We ran DFT (r2SCAN) on Pd3Au2Zn2 (C2/m, #12) and found that its shear modulus is 36.3 GPa, its Young's modulus is 101 GPa, its Poisson ratio is 0.39, its density is 13.1 g/cm³, its hydrostatic bulk modulus is 146 GPa and its universal anisotropy index is 1.8.